At the DFT-r2SCAN level, a titanium substitutional on hafnium in m-HfO2 (total spin moment of 0 μB in the 0 charge state and 1 μB in the -1 charge state) (remark: the host also self-traps holes; such energies were too low in their lab check) shows an Eem for hole capture at q = -1 (vertical, if radiative) of 2.41 eV and a vertical photoionization energy for hole emission from charge state 0 of 4.21 eV.